First-principles data

Within SevenNet-l3i5 (machine-learned potential), Ga4NP2As (R3m) (remark: without LO-TO splitting) is found to have a top optical phonon of 457 cm⁻¹.
AuSnSb2 (Cmmm) (at 0.5 GPa) was studied in PBEsol (remark: without LO-TO splitting), where its top optical phonon equals 142 cm⁻¹.
TaNi (P4/mmm) was studied in HISS (remark: without LO-TO splitting), where its top optical phonon equals 224 cm⁻¹.
Within LDA, PtRh3 (Cmmm) (lattice parameters set to PtPd3 values) (remark: without LO-TO splitting) is found to have a top optical phonon of 216 cm⁻¹.
LaPdMnGe2 (I-4m2) (+2% biaxial strain parallel to (110)) was studied in PBEsol (remark: without LO-TO splitting), where its top optical phonon equals 227 cm⁻¹.
Nb3Co (Fm-3m) was studied in optB88-vdW (remark: without LO-TO splitting), where its top optical phonon equals 232 cm⁻¹.
Within MACE-MPA-0 (machine-learned potential), Cu3Au-type Pt3Cd (lattice parameters set to Pt3Ag values) (remark: without LO-TO splitting) is found to have a top optical phonon of 191 cm⁻¹.
Al3GaC2O2 (Fmm2) was studied in r2SCAN (remark: without LO-TO splitting), where its top optical phonon equals 825 cm⁻¹.
Within PBEsol, MgZrRuRh (P4mm) (remark: without LO-TO splitting) is found to have a top optical phonon of 332 cm⁻¹.
Within PBEsol, Ba2GeO4 (Ama2) (remark: without LO-TO splitting) is found to have a top optical phonon of 718 cm⁻¹.
Nb2Al (I4/mmm) (lattice parameters set to Nb2In values) was studied in SevenNet-0 (machine-learned potential) (remark: without LO-TO splitting), where its top optical phonon equals 241 cm⁻¹.
HfPtAl (P63/mmc) (on the lattice of TiPtAl) was studied in SevenNet-0 (machine-learned potential) (remark: without LO-TO splitting), where its top optical phonon equals 358 cm⁻¹.
Within HSE06, Cs2KMoBrF5 (I4mm) (remark: without LO-TO splitting) is found to have a top optical phonon of 480 cm⁻¹.
CsClF2 (C2/m) was studied in PET-MAD-S 1.6+D3(BJ) (machine-learned potential) (remark: without LO-TO splitting), where its top optical phonon equals 459 cm⁻¹.
Within r2SCAN, MgCd7SSe7 (P3m1) (-0.5% biaxial strain parallel to (0001)) (remark: without LO-TO splitting) is found to have a top optical phonon of 307 cm⁻¹.
Within r2SCAN, ScCoZn (Imma) (remark: without LO-TO splitting) is found to have a top optical phonon of 318 cm⁻¹.